{"compound": "Ag₃ZnBa", "space_group": "I4mm", "method": "HSE06", "elastic stiffness coefficient c33 [GPa]": 58.38, "elastic stiffness coefficient c44 [GPa]": 16.57, "VRH Poisson's ratio": 0.397, "polycrystalline longitudinal elastic wave velocity vl [km/s]": 2.853, "isotropic aggregate VS [km/s]": 1.178, "elastic Debye temperature θD [K]": 135.9}
{"compound": "CdZn2S2Se", "space_group": "P3m1", "method": "HSEsol", "calculated energy band gap [eV]": 2.1}
{"compound": "Al₇N₄Sb₃", "space_group": "R3m", "method": "r²SCAN", "remark": "doubtful", "N(E) within ~0.4 eV of EF [states/eV per atom]": 0.181}
{"compound": "MnCo4Ga3", "space_group": "R-3m", "method": "HSE06", "remark": "doubtful: the run may have ended in a false, metastable or unconverged electronic or spin state", "magnetic moment per atom [μB per atom]": 1.3}
{"compound": "PdCaF₆", "space_group": "Fm3̄m", "method": "LDA", "calculated lowest direct bandgap [eV]": 1.939}
{"compound": "MnAlF5", "space_group": "Immm", "system": "+1.6% biaxial strain in the (100) plane", "method": "mTASK", "largest on-site spin moment [Bohr magnetons]": 4.760, "measured": "unstrained MnAlF5 (phase not stated): ordered moment 4.05 μB (for Mn, 1.2 K)"}
{"compound": "BaCaO2", "space_group": "P63/mmc", "method": "AM05", "mean electronic dielectric constant ε∞": 4.335, "directionally averaged long-wavelength refractive index": 2.082, "extraordinary minus ordinary refractive index": 0.011}
{"compound": "TiWAu", "space_group": "P-3m1", "method": "r2SCAN+rVV10", "atomic volume [Å^3/atom]": 16}
{"compound": "Zn₆Zr₂Sc", "space_group": "P6/mmm", "method": "LAK", "N(E) within ~0.2 eV of EF [states/eV per atom]": 0.574}
{"compound": "MgZrO3", "space_group": "R3c", "method": "PBEsol", "K0 [GPa]": 158}
{"compound": "SnGeSe4", "space_group": "C2/m", "system": "-0.75% biaxial strain in the (100) plane", "method": "PET-OMAD-S+D3(BJ) (machine-learned potential)", "remark": "doubtful: it relaxed to a cell whose proportions differ from the given one's by over 8%", "softest optical mode frequency at q = 0 (negative if unstable) [cm^-1]": 61.12}
{"compound": "AlZn₂Pt", "space_group": "P6₃/mmc", "method": "BEEF-vdW", "N(E) within ~0.2 eV of EF [states/eV per atom]": 0.221}
{"compound": "MgSi₂O₅", "space_group": "Cmcm", "method": "PET-MAD-S 1.6 (machine-learned potential)", "K0 [GPa]": 187}
{"compound": "Zn₂HgBeMg₂S₆", "space_group": "C2", "method": "DD-RSH-CAM", "calculated energy band gap [eV]": 3.8}
{"compound": "SnCSi", "space_group": "Imm2", "system": "ε_biax = -1.2% in the (001) plane", "method": "r²SCAN", "atomic volume [Å^3/atom]": 17}
{"compound": "InAg₄Y₃Se₈", "space_group": "C2/m", "method": "PBEsol", "formation energy per atom [eV atom⁻¹]": -0.9}